Relaxed structures from a DFT study of interstitial O near the interface of amorphous HfO2 on amorphous InGa3Zn2O8

They can include metastable forms and reference structures, such as a clean host or a free molecule. Learned potentials proposed many of the starting structures, and made any amorphous part.

A periodic cell (Ga30Hf40In10O161Zn20, charge +1, net moment 1 μB), relaxed in r2SCAN:
261
Lattice="11 0 0 0 11 0 0 0 25.96" pbc="T T T"
Ga 0.897 4.928 0.122
O 0.702 1.309 0.348
O 5.823 8.786 0.42
Ga 1.707 9.372 0.526
O 4.106 0.005 0.667
O 4.489 5.677 0.688
O 10.262 5.918 0.712
O 0.129 8.361 0.746
O 3.222 8.346 0.876
Zn 4.793 1.834 1.01
In 9.786 2.428 1.125
O 7.974 9.82 1.325
Zn 7.412 0.773 1.699
O 1.722 5.585 1.656
Zn 7.274 7.864 1.681
O 7.177 5.835 1.816
Ga 4.647 9.646 1.918
In 9.937 9.748 2.014
O 1.111 10.393 1.981
Ga 1.457 1.283 2.118
O 6.173 2.622 2.148
Zn 5.654 4.57 2.083
O 3.176 2.045 2.189
Ga 0.216 6.855 2.193
O 0.589 2.972 2.377
O 9.39 0.831 2.476
In 3.283 6.788 2.548
O 8.839 3.647 2.581
O 9.223 7.627 2.551
Zn 2.618 3.853 2.664
Ga 8.793 5.504 2.769
O 5.903 10.974 2.832
O 5.11 7.938 2.87
O 1.49 7.901 3.073
O 4.176 4.919 3.357
O 3.491 10.079 3.395
O 10.575 5.638 3.471
Zn 4.083 0.936 3.638
Zn 7.475 2.776 3.636
Ga 1.671 9.684 3.736
Ga 0.199 3.989 3.895
O 1.219 0.709 4.085
O 10.169 9.688 4.145
Ga 6.753 10.605 4.412
In 10.095 0.805 4.537
O 8.212 5.995 4.494
O 1.915 4.139 4.579
In 9.006 7.954 4.626
Ga 5.394 7.842 4.68
O 7.044 8.828 4.658
O 7.991 0.968 4.901
O 3.281 6.83 4.873
O 10.244 2.926 5.047
O 6.553 3.525 5.107
O 3.734 1.875 5.228
Ga 3.448 5 5.173
Ga 7.118 5.141 5.635
O 1.642 9.303 5.578
O 5.767 6.374 5.698
O 5.863 0.166 5.922
In 1.928 1.282 6.013
Zn 5.036 2.846 6.177
Ga 2.706 7.968 6.164
O 4.526 8.636 6.319
O 9.745 7.895 6.542
O 10.839 0.35 6.583
Zn 0.009 9.348 6.638
Ga 7.421 1.056 6.733
Ga 10.435 3.375 6.816
O 4.05 4.465 6.851
Ga 4.715 10.338 7.067
O 1.085 2.698 7.299
O 10.491 5.124 7.31
O 7.867 5.174 7.339
O 3.026 0.009 7.384
Zn 5.618 7.217 7.399
O 6.298 2.265 7.564
O 9.08 2.295 7.572
Ga 9.1 6.574 7.647
O 1.995 7.39 7.742
O 8.306 10.724 7.749
Ga 9.908 0.608 8.208
O 7.368 7.626 8.21
Zn 0.899 5.836 8.304
O 5.759 10.369 8.57
In 7.676 3.552 8.68
O 0.38 9.798 8.653
Ga 4.194 4.622 8.789
Ga 7.428 9.398 8.829
O 4.53 6.608 8.877
Ga 2.184 10.311 8.876
Zn 1.753 2.63 9.021
Zn 5.449 1.471 9.161
O 3.762 2.824 9.153
O 10.188 6.868 9.232
Ga 2.836 7.35 9.462
O 3.448 9.14 9.54
O 5.996 4.571 9.625
O 2.355 5.427 9.616
O 1.943 0.746 9.959
O 9.895 0.987 10.036
Ga 10.708 8.663 9.994
O 7.156 2.006 10.082
O 8.932 9.311 10.107
In 6.317 6.611 10.166
O 8.858 4.132 10.451
O 6.41 8.813 10.466
O 1.325 7.818 10.605
Ga 4.838 9.847 10.649
Ga 9.543 5.847 10.694
O 4.838 0.664 10.782
O 1.121 3.111 10.759
Ga 8.298 0.908 11.011
Zn 0.479 0.428 11.122
In 3.312 1.965 11.191
O 8.131 6.839 11.181
Ga 1.843 4.76 11.424
Zn 7.187 3.456 11.513
O 3.549 3.988 11.705
O 10.967 5.298 11.7
Ga 7.939 8.793 11.662
O 5.062 6.653 11.845
O 0.077 9.591 11.863
In 10.242 3.14 12.015
O 7.696 10.662 12.212
O 4.459 9.313 12.353
O 8.322 2.095 12.499
Ga 4.741 5.036 12.525
Ga 1.133 8.033 12.489
O 10.953 1.286 12.794
O 2.117 6.316 12.824
O 2.796 0.926 12.916
O 6.284 4.152 12.98
Zn 5.673 8.035 13.145
O 1.291 3.714 13.306
O 10.587 7.378 13.403
O 7.568 8.238 13.356
Zn 10.376 10.419 13.453
Zn 3.458 10.217 13.602
O 9.709 4.186 13.849
Hf 0.262 5.495 13.873
Hf 7.417 0.815 14.066
Hf 1.529 1.92 14.076
O 2.091 8.615 14.067
O 4.347 5.228 14.39
Zn 8.925 7.442 14.457
O 5.714 2.045 14.7
Hf 3.194 6.906 14.681
O 8.944 10.695 14.719
O 4.927 7.937 14.942
Hf 5.832 4.034 15.027
O 0.592 10.894 15.039
O 6.123 10.624 15.225
O 8.429 2.149 15.344
O 1.705 5.624 15.353
O 2.977 2.371 15.502
O 3.348 10.544 15.507
O 7.417 5.056 15.645
O 0.293 2.336 15.677
O 10.142 5.919 15.652
Hf 9.235 4.046 15.869
Hf 9.949 0.898 16.067
Hf 4.611 0.985 16.092
O 7.99 7.909 16.073
Hf 1.6 9.491 16.113
Hf 6.189 8.866 16.351
O 2.712 7.655 16.582
O 0.038 8.135 16.637
O 5.471 3.999 17.044
Hf 0.761 6.239 17.041
Hf 1.838 3.001 17.134
O 0.012 4.12 17.147
O 10.196 10.422 17.438
O 5.527 7.199 17.526
O 5.997 1.234 17.57
Hf 9.178 8.566 17.604
O 8.497 4.323 17.817
Hf 6.86 5.615 17.767
O 7.537 9.754 17.773
O 3.546 1.911 17.886
O 9.556 1.887 17.858
O 4.986 9.728 17.877
O 2.221 10.062 17.877
O 2.261 4.833 17.985
Hf 3.723 8.097 18.394
O 1.083 1.706 18.482
O 8.286 6.924 18.586
Hf 5.336 2.836 18.786
O 10.822 5.789 18.866
Hf 10.085 3.687 18.962
O 1.701 7.52 18.973
Hf 6.458 10.938 19.138
Hf 10.161 0.455 19.189
Hf 2.745 0.498 19.282
O 10.183 8.51 19.449
O 6.202 4.751 19.465
O 3.898 6.454 19.631
O 6.987 2.115 19.79
O 4.704 0.922 19.948
Hf 1.832 5.621 19.873
O 8.432 10.763 20.003
O 3.308 9.436 20.074
Hf 9.523 6.656 20.217
O 0.836 10.81 20.172
O 0.818 3.876 20.26
O 9.918 2.092 20.439
O 4.271 3.449 20.436
O 9.033 4.665 20.526
Hf 1.024 8.794 20.498
O 6.21 9.679 20.826
O 2.446 1.62 21.078
Hf 4.769 5.332 21.149
Hf 7.582 3.352 21.264
O 0.406 6.772 21.254
O 8.176 7.609 21.38
Hf 0.629 2.27 21.504
O 2.712 5.577 21.688
Hf 8.152 9.612 21.673
Hf 4.397 9.102 21.837
O 10.425 9.359 21.918
Hf 4.242 2.046 22.024
O 6.697 5.025 22.012
O 5.265 7.221 21.989
O 2.313 8.463 22.128
O 6.231 2.273 22.523
O 4.354 10.991 22.521
O 9.078 0.27 22.732
O 8.685 2.946 22.913
O 4.289 4.031 22.915
Hf 1.684 6.716 23.039
Hf 7.064 6.806 22.97
O 7.792 0.41 23.069
O 0.516 3.444 23.097
O 0.623 0.928 23.165
O 7.214 8.843 23.415
O 8.962 6.165 23.647
Hf 0.077 10.039 23.675
Hf 9.736 4.306 23.947
O 3.249 1.716 24.016
O 4.319 8.903 24.012
O 0.562 8.134 24.052
O 0.382 5.734 24.4
O 3.161 6.341 24.371
Hf 7.127 2.222 24.464
O 5.912 6.134 24.566
Hf 4.013 10.851 24.579
Hf 1.339 2.167 24.654
Hf 4.168 4.464 24.842
O 9.527 9.615 24.843
O 6.094 0.25 24.861
O 1.933 10.269 24.889
O 8.075 3.974 25.147
Hf 10.032 7.353 25.18
Hf 7.461 9.729 25.291
O 5.445 2.978 25.404
Hf 4.52 7.454 25.447
O 10.723 3.478 25.534
O 2.359 3.829 25.468
O 8.076 7.591 25.692
O 8.26 1.308 25.907
Zn 7.385 5.618 25.855

A periodic cell (Ga30Hf40In10O161Zn20), relaxed in r2SCAN:
261
Lattice="11 0 0 0 11 0 0 0 25.96" pbc="T T T"
O 8.188 1.401 0.043
O 6.303 8.319 0.013
Ga 0.864 4.835 0.222
O 0.639 1.35 0.439
Ga 1.815 9.343 0.571
O 4.502 5.739 0.73
O 4.208 10.978 0.692
O 0.558 8.02 0.839
O 3.457 8.44 0.912
O 10.267 5.816 0.982
Zn 4.717 1.857 1.077
In 9.793 2.429 1.154
O 7.672 9.954 1.325
O 7.201 5.776 1.609
O 1.822 5.489 1.718
Zn 7.282 0.832 1.771
Zn 7.065 7.901 1.787
In 9.769 9.797 1.848
Zn 5.693 4.563 2.05
O 1.043 10.342 1.96
Ga 4.49 9.749 2.107
Ga 1.406 1.272 2.179
O 6.2 2.605 2.165
O 3.145 2.007 2.262
Ga 0.507 6.756 2.301
O 9.002 7.761 2.324
O 0.595 3.031 2.439
O 9.342 0.832 2.502
Ga 8.887 5.581 2.507
In 3.466 6.75 2.455
O 8.891 3.7 2.577
Zn 2.626 3.833 2.737
O 5.242 8.049 2.859
O 5.758 0.032 3.002
O 1.712 7.832 3.184
O 4.247 4.895 3.384
O 3.347 10.123 3.513
Zn 7.529 2.861 3.634
O 10.562 5.803 3.596
Zn 4.049 0.962 3.768
Ga 1.497 9.634 3.751
Ga 0.166 4.081 3.932
O 10.299 9.605 3.993
O 1.165 0.726 4.09
O 8.104 6.037 4.235
In 10.076 0.776 4.526
In 9.05 7.909 4.485
Ga 6.742 10.618 4.486
O 1.899 4.297 4.598
Ga 5.435 7.851 4.721
O 7.093 8.855 4.71
O 8.01 0.95 4.945
O 3.488 6.906 4.881
O 10.237 2.957 5.052
O 6.594 3.533 5.12
Ga 3.483 5.056 5.178
O 3.664 1.961 5.299
Ga 7.205 5.171 5.545
O 1.615 9.307 5.614
O 5.885 6.41 5.737
O 5.854 0.227 5.98
In 1.891 1.214 6.043
Ga 2.762 8.018 6.141
Zn 5.047 2.889 6.193
O 9.732 7.873 6.447
O 4.578 8.676 6.362
O 10.806 0.306 6.56
Zn 0.002 9.294 6.691
Ga 7.444 1.096 6.771
Ga 10.437 3.387 6.822
O 4.073 4.524 6.857
Ga 4.74 10.363 7.129
O 1.043 2.629 7.327
O 10.537 5.134 7.311
O 7.947 5.175 7.259
Zn 5.662 7.22 7.428
O 3.031 10.996 7.407
O 6.305 2.31 7.578
O 9.078 2.298 7.57
Ga 9.118 6.604 7.628
O 2.042 7.418 7.72
O 8.309 10.738 7.778
Ga 9.921 0.616 8.21
O 7.412 7.632 8.236
Zn 0.933 5.871 8.29
O 5.783 10.396 8.625
In 7.689 3.599 8.668
O 0.39 9.813 8.66
Ga 4.204 4.66 8.792
O 4.552 6.646 8.897
Ga 7.449 9.407 8.86
Ga 2.196 10.321 8.911
Zn 1.774 2.655 9.024
O 3.773 2.858 9.15
Zn 5.465 1.523 9.182
O 10.206 6.906 9.208
Ga 2.857 7.381 9.46
O 6.015 4.613 9.594
O 2.375 5.456 9.606
O 3.47 9.169 9.579
O 1.955 0.772 9.968
O 9.909 1.002 10.035
Ga 10.721 8.693 10.021
O 7.18 2.041 10.073
O 8.947 9.329 10.132
In 6.33 6.633 10.201
O 8.867 4.165 10.429
O 6.428 8.821 10.485
O 1.345 7.842 10.599
Ga 9.56 5.875 10.674
Ga 4.874 9.885 10.678
O 4.85 0.707 10.792
O 1.128 3.14 10.755
Ga 8.305 0.926 11.007
Zn 0.495 0.463 11.139
In 3.32 1.996 11.206
O 8.154 6.857 11.191
Ga 1.843 4.795 11.425
Zn 7.203 3.471 11.527
O 3.548 4.026 11.685
O 10.983 5.338 11.678
Ga 7.955 8.803 11.691
O 0.097 9.619 11.847
O 5.071 6.698 11.868
In 10.254 3.158 12.002
O 7.677 10.679 12.199
O 4.524 9.38 12.394
O 8.334 2.108 12.484
Ga 4.727 5.077 12.527
Ga 1.149 8.057 12.491
O 10.958 1.308 12.803
O 2.118 6.341 12.823
O 2.792 0.934 12.911
O 6.239 4.143 12.959
Zn 5.694 8.064 13.198
O 1.286 3.744 13.307
O 10.593 7.43 13.39
O 7.597 8.245 13.383
Zn 10.373 10.415 13.453
Zn 3.469 10.237 13.638
O 9.7 4.223 13.785
Hf 0.247 5.543 13.861
Hf 7.394 0.815 14.066
Hf 1.542 1.953 14.074
O 2.107 8.64 14.062
O 4.302 5.257 14.375
Zn 8.917 7.449 14.536
O 5.704 2.036 14.681
Hf 3.178 6.94 14.711
O 8.919 10.693 14.7
Hf 5.75 4.03 15.028
O 4.912 7.969 14.97
O 0.557 10.844 15.024
O 8.434 2.159 15.293
O 6.123 10.64 15.282
O 1.657 5.679 15.363
O 3.005 2.448 15.47
O 3.319 10.591 15.531
O 7.329 5.091 15.57
O 10.06 5.98 15.594
O 0.351 2.264 15.699
Hf 9.135 4.098 15.784
Hf 9.93 0.882 16.059
Hf 4.589 1.026 16.109
O 7.938 7.918 16.149
Hf 1.561 9.489 16.137
Hf 6.157 8.886 16.43
O 2.687 7.691 16.596
O 10.991 8.138 16.683
O 5.401 3.929 17.005
O 10.951 4.162 17.033
Hf 1.811 3.031 17.106
Hf 0.689 6.244 17.078
O 10.12 10.403 17.44
O 5.46 7.194 17.527
O 5.909 1.22 17.643
O 8.42 4.29 17.687
Hf 9.129 8.521 17.723
O 9.489 1.858 17.805
Hf 6.834 5.648 17.781
O 3.468 1.911 17.871
O 7.491 9.737 17.898
O 2.175 10.121 17.871
O 2.176 4.844 18.011
O 4.956 9.711 17.97
Hf 3.673 8.096 18.435
O 1.013 1.806 18.482
O 8.216 6.876 18.658
Hf 5.232 2.874 18.811
Hf 10.034 3.679 18.857
O 10.743 5.793 18.888
O 1.646 7.519 18.971
Hf 10.04 0.435 19.196
Hf 6.379 10.941 19.22
Hf 2.579 0.55 19.286
O 6.006 4.807 19.381
O 10.132 8.45 19.524
O 3.836 6.49 19.674
O 6.855 2.136 19.847
Hf 1.777 5.623 19.922
O 4.523 0.981 20.027
O 3.219 9.422 20.105
O 0.736 10.761 20.078
O 8.346 10.809 20.104
O 8.814 4.579 20.208
O 9.801 2.11 20.312
O 4.061 3.493 20.386
O 0.66 3.942 20.351
Hf 9.45 6.549 20.417
Hf 0.969 8.783 20.505
O 6.108 9.78 20.941
Hf 4.76 5.332 21.146
O 2.159 1.637 21.162
Hf 7.727 3.25 21.282
O 0.42 6.809 21.256
O 8.042 7.757 21.297
Hf 0.316 2.445 21.662
O 2.674 5.623 21.741
Hf 8.088 9.688 21.828
Hf 3.962 2.002 21.92
O 6.684 4.926 21.92
Hf 4.356 9.056 21.861
O 10.278 9.53 21.928
O 5.286 7.191 22.006
O 2.265 8.47 22.182
O 9.182 5.839 22.441
O 9.37 3.049 22.519
O 4.216 10.992 22.535
O 7.264 1.461 22.569
O 6.083 2.379 22.576
O 4.234 3.929 22.878
Hf 7.254 6.678 22.912
Hf 1.631 6.773 23.064
O 0.739 3.61 23.229
O 0.364 1 23.299
O 7.162 8.698 23.49
O 8.711 10.68 23.59
Hf 9.778 4.474 23.811
Hf 10.685 10.15 23.759
O 3.149 1.705 24.042
O 0.288 8.191 23.965
O 4.265 8.921 24.024
O 5.789 5.924 24.448
O 3.108 6.337 24.394
Hf 6.974 2.121 24.591
O 0.355 5.823 24.567
Hf 3.89 10.845 24.574
Hf 1.282 2.196 24.704
O 7.981 3.889 24.654
O 8.493 6.559 24.736
O 6.044 0.237 24.791
Hf 4.107 4.474 24.761
O 1.889 10.278 24.96
Hf 7.494 9.867 25.171
Hf 4.64 7.424 25.343
Hf 10.19 7.361 25.432
O 5.346 2.988 25.493
O 10.631 3.511 25.536
O 2.349 3.812 25.563
O 9.615 9.401 25.578
Zn 7.244 5.378 25.712

A periodic cell (Ga30Hf40In10O161Zn20, charge +2), relaxed in r2SCAN:
261
Lattice="11 0 0 0 11 0 0 0 25.96" pbc="T T T"
O 8.148 1.561 0.109
Ga 0.901 4.93 0.143
O 0.681 1.334 0.355
O 5.861 8.734 0.452
O 4.362 0.068 0.567
Ga 1.696 9.345 0.567
O 4.476 5.71 0.705
O 10.262 5.924 0.709
O 0.136 8.345 0.738
O 3.263 8.42 0.885
Zn 4.823 1.945 1.02
In 9.784 2.491 1.178
O 8.039 9.833 1.225
Zn 7.449 0.713 1.713
O 1.723 5.62 1.661
Zn 7.316 7.901 1.702
O 7.169 5.887 1.849
Ga 4.713 9.638 1.918
In 9.956 9.766 2.025
O 1.095 10.414 1.97
Ga 1.427 1.308 2.126
O 3.159 2.037 2.133
Zn 5.631 4.637 2.136
Ga 0.224 6.865 2.188
O 6.062 2.713 2.271
O 0.589 3.02 2.377
O 9.412 0.843 2.491
O 8.818 3.689 2.618
In 3.274 6.81 2.602
O 9.217 7.657 2.551
Zn 2.628 3.845 2.686
Ga 8.781 5.535 2.809
O 5.965 10.966 2.82
O 5.088 7.961 2.92
O 1.497 7.953 3.042
O 3.492 10.175 3.282
O 4.14 4.944 3.384
O 10.576 5.676 3.487
Zn 4.122 1.006 3.607
Zn 7.453 2.791 3.654
Ga 1.692 9.73 3.729
Ga 0.193 4.019 3.915
O 1.227 0.739 4.072
O 10.19 9.706 4.15
Ga 6.778 10.631 4.432
O 8.205 6.04 4.522
In 10.101 0.823 4.557
O 1.909 4.101 4.593
In 9.049 7.974 4.645
Ga 5.458 7.873 4.707
O 7.086 8.852 4.65
O 7.999 0.998 4.908
O 3.197 6.811 4.896
O 10.238 2.946 5.053
O 6.573 3.548 5.146
O 3.752 1.905 5.208
Ga 3.414 5.002 5.206
O 1.677 9.342 5.563
Ga 7.121 5.167 5.664
O 5.746 6.382 5.705
O 5.867 0.187 5.92
In 1.946 1.326 6.006
Zn 5.044 2.866 6.188
Ga 2.707 7.986 6.171
O 4.533 8.655 6.299
O 10.857 0.371 6.582
O 9.781 7.915 6.556
Zn 0.043 9.371 6.642
Ga 7.432 1.083 6.746
Ga 10.434 3.391 6.826
O 4.039 4.467 6.867
Ga 4.718 10.358 7.066
O 1.09 2.721 7.301
O 10.496 5.144 7.3
O 3.032 0.036 7.378
O 7.873 5.196 7.362
Zn 5.611 7.23 7.41
O 6.297 2.277 7.575
O 9.083 2.305 7.577
Ga 9.108 6.597 7.655
O 1.987 7.424 7.749
O 8.317 10.738 7.74
Ga 9.919 0.614 8.211
O 7.374 7.647 8.188
Zn 0.902 5.853 8.3
O 5.767 10.384 8.561
In 7.673 3.563 8.69
O 0.381 9.821 8.654
Ga 4.186 4.626 8.803
Ga 7.431 9.412 8.818
O 4.527 6.619 8.88
Ga 2.189 10.329 8.869
Zn 1.755 2.632 9.025
Zn 5.451 1.477 9.168
O 3.762 2.823 9.156
O 10.192 6.879 9.239
Ga 2.838 7.366 9.463
O 3.455 9.155 9.522
O 5.989 4.578 9.628
O 2.358 5.434 9.609
O 1.946 0.752 9.966
O 9.902 0.998 10.041
Ga 10.708 8.674 9.992
O 7.159 2.013 10.086
O 8.928 9.325 10.098
In 6.316 6.614 10.164
O 8.856 4.136 10.456
O 6.403 8.813 10.454
O 1.333 7.827 10.602
Ga 4.835 9.849 10.647
Ga 9.543 5.85 10.696
O 4.848 0.663 10.788
O 1.117 3.117 10.759
Ga 8.299 0.906 11.004
Zn 0.482 0.421 11.126
In 3.321 1.962 11.192
O 8.132 6.848 11.175
Ga 1.845 4.766 11.413
Zn 7.198 3.451 11.523
Ga 7.93 8.799 11.648
O 3.547 3.986 11.697
O 10.965 5.295 11.7
O 5.059 6.645 11.84
O 0.068 9.582 11.853
In 10.249 3.126 12
O 7.687 10.664 12.203
O 4.434 9.296 12.34
O 8.331 2.086 12.499
Ga 4.747 5.025 12.514
Ga 1.132 8.027 12.483
O 10.962 1.276 12.803
O 2.112 6.308 12.813
O 2.809 0.92 12.919
O 6.285 4.142 12.985
Zn 5.66 8.031 13.127
O 1.295 3.704 13.311
O 7.55 8.249 13.343
O 10.586 7.371 13.402
Zn 10.368 10.404 13.445
Zn 3.447 10.203 13.597
O 9.714 4.159 13.846
Hf 0.257 5.48 13.861
Hf 7.419 0.808 14.054
Hf 1.54 1.916 14.069
O 2.086 8.597 14.066
O 4.333 5.208 14.377
Zn 8.925 7.466 14.421
O 5.718 2.026 14.695
Hf 3.19 6.888 14.665
O 8.93 10.672 14.714
O 4.923 7.916 14.929
Hf 5.806 4.012 15.021
O 0.565 10.827 15.032
O 6.113 10.609 15.21
O 8.447 2.129 15.344
O 1.705 5.604 15.336
O 3.002 2.366 15.502
O 3.326 10.532 15.504
O 7.397 5.037 15.647
O 10.142 5.898 15.646
O 0.347 2.25 15.709
Hf 9.207 4.04 15.851
O 8.002 7.898 16.048
Hf 9.949 0.856 16.064
Hf 4.607 0.959 16.081
Hf 1.595 9.463 16.11
Hf 6.194 8.848 16.314
O 2.713 7.627 16.576
O 0.037 8.098 16.666
O 5.461 3.976 17.044
Hf 0.751 6.194 17.013
Hf 1.841 2.953 17.134
O 0.002 4.073 17.126
O 10.198 10.383 17.443
O 5.539 7.185 17.518
O 5.997 1.226 17.56
Hf 9.169 8.531 17.592
O 8.487 4.278 17.819
Hf 6.849 5.585 17.756
O 4.975 9.719 17.835
O 7.525 9.717 17.75
O 9.558 1.837 17.867
O 3.538 1.87 17.892
O 2.209 10.033 17.887
O 2.26 4.793 17.972
Hf 3.739 8.076 18.366
O 1.079 1.682 18.526
O 8.316 6.872 18.545
Hf 5.329 2.816 18.783
Hf 10.077 3.621 18.939
O 10.842 5.742 18.854
O 1.697 7.496 18.972
Hf 6.447 10.917 19.1
Hf 10.172 0.412 19.192
Hf 2.742 0.466 19.291
O 6.166 4.742 19.453
O 10.107 8.507 19.53
O 3.899 6.43 19.611
O 6.969 2.085 19.802
Hf 1.846 5.579 19.845
O 8.418 10.735 19.936
O 4.7 0.892 19.953
O 3.319 9.392 20.061
Hf 9.534 6.552 20.186
O 0.837 10.75 20.197
O 0.814 3.85 20.261
O 4.247 3.417 20.434
O 9.908 2.045 20.458
O 9.033 4.587 20.525
Hf 1.043 8.741 20.457
O 6.195 9.587 20.739
O 2.439 1.559 21.119
Hf 4.787 5.301 21.121
Hf 7.614 3.243 21.307
O 0.391 6.781 21.253
O 8.091 7.41 21.288
Hf 0.631 2.257 21.5
Hf 8.198 9.399 21.464
O 2.717 5.568 21.667
Hf 4.432 9.057 21.799
Hf 4.26 2.036 22.02
O 6.711 4.947 22.021
O 5.268 7.172 21.987
O 10.25 9.473 21.98
O 2.299 8.47 22.117
O 8.125 0.312 22.5
O 4.399 10.957 22.515
O 6.239 2.25 22.586
O 4.274 4.016 22.914
O 8.723 2.919 22.973
Hf 1.701 6.702 23.013
Hf 7.074 6.725 22.967
O 0.548 3.467 23.079
O 0.46 0.95 23.211
O 7.274 8.811 23.291
O 9.032 6.203 23.579
Hf 0.086 10.021 23.689
O 7.907 0.405 23.78
Hf 9.784 4.343 23.913
O 3.196 1.685 23.975
O 0.579 8.125 24.021
O 4.337 8.874 23.995
O 0.417 5.741 24.41
O 3.154 6.352 24.375
Hf 7.159 2.399 24.52
Hf 3.926 10.812 24.502
O 5.89 6.128 24.568
Hf 1.305 2.186 24.658
Hf 4.141 4.495 24.823
O 9.572 9.599 24.855
O 1.941 10.266 24.93
O 6.007 0.184 24.963
O 8.077 4.129 25.085
Hf 10.064 7.336 25.158
Hf 7.504 9.602 25.202
O 5.434 3.044 25.424
O 10.704 3.498 25.526
O 2.352 3.827 25.473
Hf 4.513 7.452 25.47
O 8.079 7.576 25.618
Zn 7.335 5.668 25.904
